According to DFT-r2SCAN, Al2TaSc in I4/mmm, tetragonal has a magnetic moment per atom of 0.00 Bohr magnetons per atom.
According to r²SCAN+rVV10, K2Ge2SiO7 in P21, monoclinic has a calculated density of 3.43 g/cm3, an E_hull (compound itself excluded from the hull) of 33 meV per atom and a cohesive energy per atom of 5.14 eV/atom.